Relaxed structures from a DFT study of these cases:
- a Se vacancy with added F near the interface of h-BN on monolayer WSe2
- a Se vacancy near the interface of h-BN on monolayer WSe2

They can include metastable forms and reference structures, such as a clean host or a free molecule. Learned potentials proposed many of the starting structures, and made any amorphous part.

A periodic cell (B84FN84Se32W16, charge -1), relaxed in r2SCAN+rVV10:
217
Lattice="13.1978 0 0 0 11.4296 0 0 0 16.7688" pbc="T T T"
Se 5.047 1.746 1.532
Se 1.746 1.757 1.544
Se 8.356 1.753 1.531
Se 11.658 1.751 1.543
Se 3.398 4.61 1.543
Se 6.704 4.608 1.534
Se 10.016 4.609 1.543
Se 5.05 7.459 1.542
Se 8.353 7.453 1.542
Se 3.398 10.317 1.539
Se 6.706 10.315 1.533
Se 10.009 10.316 1.538
Se 0.105 4.611 1.552
Se 1.748 7.461 1.554
Se 11.655 7.468 1.554
Se 0.108 10.319 1.553
W 0.105 0.798 3.213
W 3.397 0.799 3.197
W 6.704 0.796 3.198
W 10.008 0.798 3.195
W 1.755 3.657 3.214
W 5.05 3.655 3.194
W 8.36 3.658 3.195
W 11.656 3.653 3.213
W 0.103 6.512 3.221
W 3.404 6.51 3.214
W 6.702 6.507 3.206
W 10.004 6.51 3.213
W 1.757 9.368 3.216
W 5.055 9.364 3.197
W 8.355 9.36 3.197
W 11.653 9.372 3.215
Se 5.041 1.755 4.847
Se 8.367 1.757 4.846
Se 11.645 1.745 4.877
Se 1.758 1.75 4.877
Se 0.104 4.604 4.884
Se 3.412 4.602 4.877
Se 6.703 4.597 4.869
Se 10.001 4.602 4.876
Se 1.755 7.463 4.883
Se 5.057 7.468 4.875
Se 8.347 7.462 4.874
Se 11.648 7.469 4.883
Se 0.107 10.322 4.881
Se 3.414 10.326 4.873
Se 6.704 10.308 4.85
Se 9.993 10.327 4.872
F 6.711 0.823 6.753
B 6.716 0.838 8.219
N 11.902 4.383 8.347
B 12.37 5.743 8.338
N 0.587 6.016 8.326
B 1.059 7.376 8.34
B 11.898 8.193 8.347
N 0.116 8.465 8.332
B 2.487 0.029 8.401
N 10.496 0.299 8.443
B 0.123 0.844 8.385
N 1.535 1.115 8.395
B 10.962 1.66 8.425
N 12.379 1.933 8.389
B 2.005 2.477 8.396
N 3.411 2.753 8.447
N 10.024 2.751 8.443
B 12.845 3.293 8.358
N 1.06 3.566 8.351
B 3.886 4.109 8.431
B 10.486 4.107 8.391
B 1.53 4.927 8.351
B 8.125 4.913 8.407
N 2.941 5.2 8.389
N 9.543 5.197 8.393
B 5.77 5.738 8.419
N 7.186 6.009 8.398
B 3.415 6.558 8.394
B 10.011 6.558 8.38
N 4.827 6.827 8.417
N 11.428 6.83 8.358
B 7.655 7.371 8.415
N 2.471 7.646 8.376
N 9.072 7.647 8.398
B 5.301 8.188 8.444
B 2.948 9.007 8.396
B 9.536 9.014 8.4
N 10.958 9.28 8.366
B 0.592 9.826 8.354
N 2.005 10.096 8.37
B 11.431 10.643 8.391
N 12.847 10.913 8.377
B 9.069 0.04 8.499
N 3.892 0.299 8.453
B 4.372 1.667 8.502
B 8.603 2.46 8.499
B 6.235 3.279 8.501
N 7.658 3.559 8.451
N 5.296 4.385 8.453
N 6.714 8.453 8.462
N 4.355 9.272 8.454
B 7.174 9.827 8.512
N 8.6 10.097 8.455
B 4.846 10.635 8.508
N 8.154 1.119 8.586
N 5.759 1.947 8.586
N 6.237 10.888 8.603
N 0.116 0.852 11.642
B 1.53 1.124 11.645
B 12.37 1.94 11.64
N 2.001 2.485 11.649
N 12.843 3.301 11.635
B 1.059 3.573 11.635
N 10.486 4.118 11.647
B 11.9 4.39 11.632
N 1.531 4.934 11.632
B 2.946 5.206 11.641
B 9.543 5.207 11.647
N 12.372 5.75 11.626
B 0.588 6.023 11.624
N 3.416 6.567 11.645
N 10.016 6.567 11.642
B 11.429 6.839 11.629
N 1.059 7.383 11.627
B 2.474 7.656 11.637
N 11.901 8.2 11.631
B 0.117 8.472 11.627
B 10.957 9.289 11.642
N 0.588 9.832 11.636
B 2.002 10.105 11.644
N 11.429 10.649 11.648
B 12.842 10.921 11.638
N 2.472 0.036 11.657
N 9.072 0.035 11.677
B 3.888 0.308 11.666
B 10.484 0.308 11.655
N 6.715 0.853 11.692
B 8.127 1.124 11.665
N 4.358 1.669 11.678
N 10.957 1.669 11.655
B 5.774 1.939 11.666
N 8.601 2.486 11.676
B 3.417 2.756 11.657
B 10.013 2.757 11.655
N 6.244 3.303 11.679
B 7.658 3.573 11.667
N 3.887 4.118 11.659
B 5.303 4.389 11.662
N 8.13 4.935 11.664
N 5.773 5.751 11.664
B 7.187 6.023 11.66
B 4.831 6.84 11.655
N 7.659 7.384 11.665
B 9.072 7.656 11.652
N 5.302 8.2 11.668
B 6.716 8.474 11.667
N 2.944 9.016 11.651
N 9.544 9.016 11.659
B 4.36 9.29 11.662
N 7.188 9.833 11.683
B 8.6 10.106 11.668
N 4.829 10.649 11.68
B 6.245 10.924 11.668
B 2.478 0.036 14.898
B 9.076 0.036 14.9
N 3.891 0.308 14.912
N 10.491 0.309 14.908
B 0.121 0.853 14.873
B 6.72 0.852 14.882
N 1.535 1.124 14.877
N 8.133 1.123 14.884
B 4.364 1.669 14.903
B 10.962 1.669 14.897
N 5.778 1.941 14.888
N 12.377 1.941 14.877
B 2.006 2.484 14.895
B 8.605 2.484 14.9
N 3.42 2.757 14.909
N 10.019 2.757 14.908
B 6.248 3.301 14.902
B 12.847 3.301 14.893
N 1.064 3.574 14.901
N 7.663 3.573 14.911
B 3.891 4.118 14.898
B 10.489 4.118 14.896
N 5.305 4.39 14.909
N 11.904 4.39 14.899
B 1.535 4.935 14.894
B 8.133 4.934 14.901
N 2.948 5.207 14.879
N 9.547 5.207 14.881
B 5.776 5.75 14.9
B 12.375 5.751 14.891
N 0.592 6.023 14.899
N 7.191 6.023 14.91
B 3.42 6.567 14.875
B 10.019 6.567 14.875
N 4.834 6.838 14.88
N 11.433 6.838 14.873
B 1.064 7.384 14.893
B 7.663 7.384 14.902
N 2.478 7.656 14.879
N 9.077 7.656 14.882
B 5.306 8.199 14.901
B 11.904 8.199 14.892
N 0.121 8.472 14.901
N 6.719 8.472 14.914
B 2.949 9.016 14.898
B 9.548 9.016 14.899
N 4.363 9.288 14.91
N 10.962 9.288 14.903
B 0.591 9.833 14.894
B 7.19 9.833 14.904
N 2.006 10.105 14.904
N 8.604 10.105 14.911
B 4.835 10.649 14.904
B 11.433 10.649 14.897
N 6.247 10.922 14.89
N 12.847 10.922 14.879

A periodic cell (B84FN84Se32W16, charge -1), relaxed in r2SCAN+rVV10:
217
Lattice="13.1978 0 0 0 11.4296 0 0 0 16.7688" pbc="T T T"
Se 1.747 1.818 1.539
Se 5.048 1.807 1.527
Se 8.357 1.813 1.526
Se 11.659 1.812 1.538
Se 0.106 4.671 1.547
Se 3.399 4.669 1.537
Se 6.704 4.667 1.529
Se 10.017 4.669 1.537
Se 1.749 7.522 1.548
Se 5.05 7.518 1.534
Se 8.354 7.512 1.535
Se 11.656 7.528 1.548
Se 0.109 10.381 1.547
Se 3.397 10.379 1.533
Se 6.708 10.375 1.525
Se 10.01 10.378 1.532
W 0.106 0.859 3.209
W 3.399 0.859 3.192
W 6.705 0.855 3.192
W 10.008 0.859 3.19
W 1.756 3.718 3.209
W 5.052 3.715 3.189
W 8.361 3.718 3.189
W 11.657 3.713 3.208
W 0.104 6.573 3.215
W 3.405 6.57 3.207
W 6.702 6.567 3.199
W 10.005 6.571 3.207
W 1.758 9.429 3.21
W 5.055 9.423 3.188
W 8.356 9.42 3.189
W 11.654 9.433 3.209
Se 5.044 1.815 4.844
Se 8.365 1.817 4.842
Se 6.705 10.364 4.84
Se 1.759 1.811 4.872
Se 11.646 1.805 4.872
Se 0.105 4.665 4.879
Se 3.414 4.663 4.872
Se 6.704 4.658 4.863
Se 10.002 4.663 4.871
Se 1.757 7.524 4.877
Se 5.057 7.528 4.868
Se 8.347 7.523 4.867
Se 11.648 7.53 4.877
Se 0.108 10.382 4.876
Se 3.416 10.386 4.867
Se 9.993 10.386 4.866
F 6.714 0.838 6.747
B 6.72 0.83 8.213
N 1.064 3.553 8.346
N 11.906 4.369 8.341
B 1.535 4.913 8.348
B 12.375 5.73 8.332
N 0.591 6.003 8.321
N 11.432 6.817 8.35
B 1.064 7.363 8.334
B 11.902 8.18 8.339
N 0.121 8.451 8.326
B 0.597 9.813 8.348
B 2.491 0.016 8.393
N 3.897 0.286 8.447
N 10.501 0.286 8.438
B 0.127 0.831 8.38
N 1.539 1.102 8.388
B 10.966 1.647 8.421
N 12.383 1.92 8.384
B 2.01 2.464 8.391
N 3.415 2.74 8.445
N 10.029 2.738 8.44
B 12.849 3.28 8.352
B 3.891 4.096 8.429
B 10.49 4.094 8.388
B 8.13 4.9 8.405
N 2.945 5.187 8.387
N 9.547 5.183 8.391
B 5.775 5.725 8.415
N 7.191 5.996 8.394
B 3.42 6.545 8.388
B 10.015 6.544 8.373
N 4.832 6.814 8.408
B 7.66 7.357 8.407
N 2.476 7.633 8.369
N 9.077 7.633 8.39
B 5.306 8.175 8.433
N 6.719 8.44 8.45
B 2.953 8.993 8.386
B 9.541 9.001 8.391
N 4.36 9.259 8.441
N 10.962 9.267 8.359
N 2.009 10.083 8.361
N 8.605 10.084 8.444
B 11.435 10.63 8.385
N 12.852 10.9 8.372
B 9.074 0.026 8.493
B 4.376 1.654 8.501
B 8.608 2.447 8.497
B 6.239 3.267 8.504
N 7.662 3.546 8.451
N 5.301 4.372 8.452
B 7.179 9.815 8.497
B 4.851 10.623 8.495
N 8.159 1.105 8.583
N 5.763 1.935 8.593
N 6.242 10.875 8.583
B 10.488 0.284 11.649
N 0.12 0.829 11.636
B 1.534 1.101 11.639
N 10.961 1.645 11.65
B 12.374 1.917 11.635
N 2.005 2.462 11.645
N 12.847 3.278 11.63
B 1.063 3.55 11.63
N 10.491 4.095 11.643
B 11.904 4.366 11.627
N 1.535 4.911 11.627
B 2.95 5.183 11.636
B 9.547 5.183 11.642
N 12.376 5.727 11.62
B 0.592 5.999 11.618
N 3.42 6.544 11.639
N 10.02 6.544 11.636
B 4.835 6.817 11.649
B 11.433 6.816 11.623
N 1.063 7.36 11.621
B 2.478 7.633 11.63
B 9.076 7.633 11.644
N 11.905 8.176 11.624
B 0.121 8.449 11.621
N 2.948 8.993 11.643
B 10.961 9.265 11.635
N 0.592 9.809 11.629
B 2.006 10.082 11.637
N 11.433 10.625 11.642
B 12.846 10.898 11.632
N 2.476 0.012 11.651
N 9.077 0.012 11.67
B 3.893 0.285 11.66
N 6.719 0.829 11.686
B 8.131 1.101 11.659
N 4.362 1.645 11.673
B 5.779 1.916 11.661
N 8.605 2.463 11.672
B 3.422 2.733 11.653
B 10.017 2.734 11.65
N 6.249 3.279 11.677
B 7.662 3.55 11.664
N 3.892 4.095 11.655
B 5.307 4.366 11.659
N 8.134 4.912 11.659
N 5.777 5.728 11.659
B 7.192 6 11.655
N 7.663 7.361 11.657
N 5.306 8.177 11.659
B 6.721 8.451 11.659
N 9.548 8.993 11.651
B 4.364 9.267 11.654
N 7.192 9.809 11.674
B 8.604 10.083 11.66
N 4.833 10.626 11.672
B 6.249 10.901 11.66
B 2.481 0.008 14.893
B 9.079 0.008 14.895
N 3.895 0.281 14.904
N 10.494 0.281 14.9
B 0.125 0.825 14.868
B 6.723 0.825 14.876
N 1.538 1.096 14.874
N 8.137 1.096 14.881
B 4.368 1.641 14.896
B 10.966 1.641 14.891
N 5.782 1.913 14.883
N 12.381 1.914 14.871
B 2.01 2.457 14.891
B 8.608 2.456 14.896
N 3.424 2.73 14.904
N 10.023 2.73 14.903
B 6.252 3.273 14.898
B 12.851 3.274 14.888
N 1.068 3.546 14.896
N 7.666 3.546 14.907
B 3.895 4.091 14.893
B 10.493 4.091 14.89
N 5.308 4.362 14.905
N 11.908 4.362 14.895
B 1.539 4.907 14.887
B 8.137 4.907 14.895
N 2.952 5.179 14.87
N 9.55 5.179 14.873
B 5.78 5.723 14.895
B 12.379 5.723 14.886
N 0.596 5.996 14.892
N 7.195 5.996 14.903
B 3.424 6.539 14.869
B 10.022 6.539 14.868
N 4.838 6.81 14.877
N 11.437 6.811 14.87
B 1.068 7.356 14.886
B 7.667 7.356 14.895
N 2.482 7.628 14.872
N 9.081 7.628 14.875
B 5.309 8.171 14.896
B 11.908 8.171 14.887
N 0.124 8.444 14.895
N 6.723 8.444 14.907
B 2.953 8.989 14.892
B 9.551 8.989 14.893
N 4.367 9.26 14.904
N 10.966 9.261 14.897
B 0.595 9.806 14.887
B 7.194 9.806 14.896
N 2.009 10.077 14.898
N 8.608 10.077 14.905
B 4.838 10.622 14.896
B 11.437 10.622 14.889
N 6.251 10.894 14.88
N 12.85 10.894 14.87

A periodic cell (B84FN84Se32W16, net moment 1 μB), relaxed in r2SCAN+rVV10:
217
Lattice="13.1978 0 0 0 11.4296 0 0 0 16.7688" pbc="T T T"
Se 1.787 1.847 1.542
Se 5.088 1.837 1.529
Se 8.397 1.843 1.529
Se 11.698 1.842 1.542
Se 0.145 4.7 1.55
Se 3.439 4.7 1.541
Se 6.746 4.697 1.531
Se 10.057 4.697 1.54
Se 5.092 7.548 1.534
Se 8.395 7.543 1.536
Se 0.15 10.411 1.549
Se 3.437 10.409 1.534
Se 6.748 10.406 1.527
Se 10.051 10.408 1.533
Se 1.788 7.552 1.55
Se 11.696 7.557 1.551
W 0.146 0.889 3.214
W 3.439 0.889 3.197
W 6.746 0.886 3.197
W 10.047 0.886 3.196
W 1.796 3.746 3.215
W 5.093 3.745 3.194
W 8.401 3.748 3.196
W 11.697 3.743 3.215
W 0.144 6.602 3.22
W 3.446 6.603 3.212
W 6.743 6.597 3.204
W 10.044 6.598 3.212
W 1.798 9.458 3.213
W 5.094 9.451 3.191
W 8.398 9.45 3.193
W 11.696 9.463 3.214
Se 6.745 10.392 4.846
Se 1.799 1.84 4.88
Se 5.083 1.846 4.851
Se 8.404 1.846 4.853
Se 11.685 1.834 4.88
Se 0.146 4.695 4.887
Se 3.454 4.695 4.878
Se 6.744 4.689 4.871
Se 10.042 4.692 4.88
Se 1.796 7.554 4.884
Se 5.098 7.559 4.875
Se 8.388 7.553 4.874
Se 11.688 7.559 4.883
Se 0.15 10.412 4.883
Se 3.456 10.415 4.873
Se 10.034 10.415 4.875
F 6.731 0.853 6.728
B 6.723 0.834 8.206
N 1.064 3.555 8.341
N 11.906 4.371 8.336
B 1.535 4.916 8.346
B 12.374 5.732 8.329
N 0.591 6.005 8.316
N 11.432 6.819 8.343
B 1.064 7.365 8.333
B 11.902 8.181 8.337
N 0.12 8.453 8.319
B 0.596 9.815 8.344
B 2.49 0.018 8.386
N 3.896 0.288 8.433
N 10.5 0.288 8.435
B 0.126 0.833 8.378
N 1.538 1.104 8.38
B 10.966 1.649 8.423
N 12.382 1.922 8.383
B 2.009 2.466 8.387
N 3.415 2.741 8.437
N 10.028 2.74 8.439
B 12.849 3.282 8.352
N 7.662 3.549 8.445
B 3.89 4.098 8.426
B 10.49 4.096 8.388
N 5.301 4.374 8.444
B 8.13 4.903 8.403
N 2.945 5.189 8.382
N 9.547 5.186 8.386
B 5.775 5.727 8.41
N 7.19 5.998 8.387
B 3.419 6.547 8.385
B 10.015 6.546 8.371
N 4.831 6.816 8.4
B 7.66 7.36 8.403
N 2.476 7.635 8.364
N 9.076 7.635 8.385
B 5.306 8.177 8.425
N 6.719 8.443 8.439
B 2.952 8.996 8.38
B 9.541 9.002 8.387
N 4.36 9.262 8.428
N 10.962 9.269 8.353
N 2.009 10.085 8.351
N 8.604 10.086 8.434
B 11.435 10.631 8.384
N 12.851 10.902 8.367
B 9.074 0.028 8.49
B 4.375 1.656 8.491
B 8.608 2.45 8.497
B 6.239 3.27 8.497
B 7.18 9.816 8.485
B 4.849 10.626 8.481
N 8.158 1.107 8.577
N 5.763 1.936 8.575
N 6.242 10.879 8.557
N 0.106 0.823 11.638
B 1.52 1.095 11.641
B 12.36 1.911 11.638
N 1.991 2.456 11.646
N 12.832 3.272 11.633
B 1.049 3.544 11.632
N 10.476 4.089 11.646
B 11.889 4.361 11.63
N 1.52 4.905 11.629
B 2.936 5.177 11.638
B 9.533 5.177 11.645
N 12.362 5.721 11.622
B 0.578 5.993 11.62
N 3.406 6.538 11.64
N 10.005 6.538 11.638
B 4.821 6.811 11.649
B 11.418 6.81 11.625
N 1.049 7.354 11.622
B 2.464 7.627 11.631
B 9.062 7.627 11.646
N 11.89 8.171 11.626
B 0.106 8.443 11.622
N 2.934 8.987 11.643
B 10.947 9.259 11.637
N 0.577 9.803 11.63
B 1.992 10.076 11.637
N 11.418 10.62 11.643
B 12.832 10.892 11.634
N 2.462 0.006 11.65
N 9.062 0.006 11.673
B 3.878 0.279 11.66
B 10.474 0.279 11.653
N 6.705 0.823 11.689
B 8.116 1.095 11.664
N 4.348 1.64 11.673
N 10.947 1.64 11.653
B 5.764 1.91 11.665
N 8.591 2.457 11.676
B 3.407 2.727 11.654
B 10.003 2.728 11.655
N 6.234 3.273 11.678
B 7.647 3.544 11.668
N 3.877 4.089 11.656
B 5.293 4.36 11.661
N 8.12 4.906 11.662
N 5.763 5.722 11.66
B 7.177 5.994 11.656
N 7.648 7.355 11.658
N 5.291 8.171 11.659
B 6.706 8.445 11.659
N 9.534 8.987 11.652
B 4.349 9.261 11.653
N 7.177 9.804 11.673
B 8.59 10.077 11.662
N 4.819 10.62 11.671
B 6.235 10.895 11.663
N 3.877 0.271 14.911
N 10.476 0.271 14.908
B 0.107 0.814 14.873
B 6.705 0.814 14.881
N 1.52 1.086 14.884
N 8.119 1.086 14.893
B 4.35 1.631 14.899
B 10.948 1.631 14.895
N 5.764 1.903 14.888
N 12.363 1.903 14.878
B 1.992 2.447 14.896
B 8.591 2.446 14.902
N 3.406 2.72 14.911
N 10.005 2.72 14.911
B 6.234 3.263 14.903
B 12.833 3.263 14.893
N 1.05 3.536 14.904
N 7.649 3.536 14.915
B 3.877 4.08 14.898
B 10.476 4.08 14.896
N 5.291 4.352 14.915
N 11.89 4.352 14.905
B 1.521 4.897 14.891
B 8.119 4.896 14.899
N 2.934 5.169 14.879
N 9.533 5.169 14.883
B 5.763 5.713 14.901
B 12.361 5.713 14.892
N 0.578 5.986 14.899
N 7.177 5.986 14.91
B 3.406 6.529 14.874
B 10.005 6.529 14.874
N 4.82 6.8 14.886
N 11.419 6.801 14.88
B 1.05 7.346 14.888
B 7.649 7.346 14.897
N 2.464 7.618 14.877
N 9.063 7.618 14.881
B 5.291 8.161 14.899
B 11.89 8.161 14.892
N 0.107 8.434 14.902
N 6.705 8.434 14.913
B 2.935 8.978 14.895
B 9.534 8.978 14.897
N 4.349 9.25 14.91
N 10.948 9.25 14.905
B 0.577 9.795 14.891
B 7.176 9.796 14.901
N 1.992 10.067 14.906
N 8.591 10.067 14.914
B 4.821 10.612 14.899
B 11.419 10.612 14.894
N 6.233 10.884 14.888
N 12.832 10.884 14.878
B 2.464 11.428 14.898
B 9.062 11.428 14.902

A periodic cell (B84FN84Se32W16, net moment 1 μB), relaxed in r2SCAN+rVV10:
217
Lattice="13.1978 0 0 0 11.4296 0 0 0 16.7688" pbc="T T T"
Se 4.866 1.295 1.546
Se 3.205 4.16 1.545
Se 6.526 4.155 1.543
Se 1.562 6.997 1.535
Se 4.867 7.012 1.548
Se 8.168 7.001 1.54
Se 3.216 9.871 1.543
Se 6.515 9.87 1.544
Se 9.828 9.877 1.533
Se 13.108 9.876 1.542
Se 1.565 1.297 1.556
Se 8.166 1.298 1.555
Se 11.463 1.297 1.562
Se 9.818 4.148 1.554
Se 13.114 4.147 1.559
Se 11.464 7.006 1.553
W 3.219 0.344 3.22
W 6.516 0.343 3.218
W 9.809 0.337 3.222
W 13.119 0.344 3.223
W 1.569 3.196 3.225
W 4.865 3.217 3.197
W 8.17 3.2 3.223
W 11.464 3.201 3.228
W 3.216 6.065 3.214
W 6.515 6.055 3.214
W 9.812 6.051 3.216
W 13.121 6.058 3.217
W 1.555 8.9 3.192
W 4.864 8.916 3.215
W 8.19 8.915 3.19
W 11.464 8.92 3.211
Se 1.57 1.293 4.897
Se 4.866 1.326 4.866
Se 8.16 1.294 4.895
Se 11.462 1.29 4.891
Se 3.222 4.159 4.883
Se 6.51 4.153 4.883
Se 9.812 4.156 4.895
Se 13.12 4.155 4.892
Se 1.566 7.015 4.884
Se 4.868 7.015 4.887
Se 8.164 7.018 4.876
Se 11.463 7.012 4.878
Se 6.545 9.849 4.858
Se 3.188 9.85 4.861
Se 9.814 9.862 4.886
Se 13.119 9.861 4.878
F 4.877 10.801 6.652
B 4.889 10.785 8.153
N 12.431 2.077 8.349
N 10.075 2.892 8.342
B 12.901 3.437 8.348
B 10.543 4.253 8.332
N 11.957 4.526 8.329
B 8.184 5.067 8.341
N 9.601 5.342 8.327
B 12.429 5.886 8.347
N 0.644 6.156 8.348
B 10.072 6.704 8.346
N 11.021 9.423 8.343
B 9.134 0.17 8.415
N 10.55 0.443 8.359
B 0.178 0.989 8.391
B 11.018 1.803 8.35
N 5.832 2.071 8.426
B 2.06 2.619 8.426
B 8.66 2.616 8.384
N 3.47 2.895 8.441
B 6.299 3.425 8.385
N 1.115 3.709 8.363
N 7.717 3.706 8.355
B 3.943 4.249 8.403
N 5.359 4.519 8.381
B 1.589 5.068 8.364
N 3.001 5.339 8.383
B 5.827 5.881 8.396
N 7.243 6.156 8.353
B 3.474 6.699 8.426
N 11.487 6.974 8.36
B 1.121 7.517 8.378
B 7.711 7.523 8.37
N 2.529 7.783 8.429
N 9.131 7.791 8.351
B 11.963 8.335 8.352
N 0.178 8.606 8.355
N 6.773 8.606 8.413
B 9.604 9.153 8.373
B 0.658 9.969 8.377
N 2.064 10.24 8.423
N 8.668 10.239 8.424
B 11.493 10.784 8.351
N 12.905 11.057 8.358
B 2.543 0.178 8.479
N 3.933 0.457 8.525
B 6.777 0.972 8.472
N 1.584 1.263 8.458
N 8.197 1.261 8.451
B 4.409 1.793 8.473
N 4.888 6.964 8.454
B 5.349 8.337 8.466
B 3.017 9.147 8.461
N 4.412 9.402 8.506
B 7.243 9.978 8.457
N 6.324 11.057 8.51
N 9.13 0.164 11.646
B 10.543 0.435 11.634
N 0.174 0.98 11.644
B 8.186 1.252 11.646
N 11.016 1.796 11.632
B 12.43 2.068 11.632
N 8.659 2.613 11.641
B 10.073 2.885 11.628
N 12.902 3.429 11.631
B 1.119 3.701 11.639
B 7.716 3.701 11.64
N 10.545 4.246 11.623
B 11.959 4.518 11.622
N 1.589 5.062 11.641
N 8.188 5.062 11.634
B 3.004 5.335 11.648
B 9.602 5.334 11.623
N 12.43 5.878 11.623
B 0.647 6.151 11.632
B 7.245 6.151 11.64
N 10.073 6.695 11.624
B 11.487 6.967 11.621
N 1.117 7.511 11.642
N 7.717 7.511 11.644
B 2.532 7.785 11.649
B 9.13 7.784 11.632
N 11.958 8.328 11.628
B 0.175 8.6 11.635
N 9.602 9.144 11.638
B 11.015 9.416 11.63
N 0.646 9.96 11.646
B 8.657 10.232 11.644
N 11.487 10.777 11.635
B 12.901 11.049 11.639
N 2.531 0.164 11.665
B 3.947 0.435 11.655
N 6.774 0.981 11.662
B 1.59 1.251 11.65
N 4.417 1.797 11.668
B 5.831 2.068 11.657
N 2.06 2.613 11.654
B 3.476 2.884 11.656
N 6.303 3.43 11.654
N 3.946 4.246 11.657
B 5.36 4.518 11.651
N 5.832 5.879 11.652
N 3.474 6.695 11.655
B 4.889 6.969 11.652
N 5.36 8.328 11.662
B 6.773 8.601 11.651
N 3.002 9.144 11.662
B 4.418 9.418 11.652
N 7.245 9.96 11.659
B 2.061 10.233 11.653
N 4.888 10.777 11.673
B 6.3 11.049 11.651
B 2.535 0.156 14.892
B 9.134 0.156 14.886
N 3.949 0.428 14.914
N 10.548 0.428 14.903
B 0.18 0.973 14.886
B 6.778 0.973 14.89
N 1.593 1.245 14.873
N 8.192 1.245 14.871
B 4.421 1.788 14.907
B 11.02 1.789 14.898
N 5.836 2.062 14.908
N 12.434 2.062 14.9
B 2.064 2.604 14.892
B 8.663 2.604 14.887
N 3.478 2.877 14.91
N 10.077 2.877 14.9
B 6.306 3.422 14.903
B 12.905 3.422 14.898
N 1.122 3.694 14.907
N 7.721 3.694 14.906
B 3.949 4.238 14.903
B 10.548 4.238 14.894
N 5.363 4.51 14.905
N 11.962 4.511 14.895
B 1.593 5.055 14.903
B 8.192 5.054 14.901
N 3.007 5.327 14.905
N 9.606 5.327 14.898
B 5.834 5.871 14.888
B 12.433 5.871 14.88
N 0.649 6.143 14.9
N 7.248 6.143 14.903
B 3.479 6.688 14.888
B 10.078 6.688 14.879
N 4.892 6.959 14.872
N 11.491 6.96 14.861
B 1.122 7.504 14.898
B 7.72 7.504 14.898
N 2.536 7.776 14.903
N 9.135 7.776 14.896
B 5.364 8.319 14.891
B 11.963 8.319 14.882
N 0.179 8.592 14.9
N 6.778 8.592 14.905
B 3.007 9.137 14.903
B 9.606 9.137 14.895
N 4.422 9.408 14.913
N 11.021 9.408 14.9
B 0.65 9.953 14.898
B 7.248 9.953 14.901
N 2.063 10.225 14.904
N 8.662 10.225 14.9
B 4.892 10.769 14.91
B 11.491 10.769 14.9
N 6.306 11.042 14.91
N 12.905 11.042 14.901
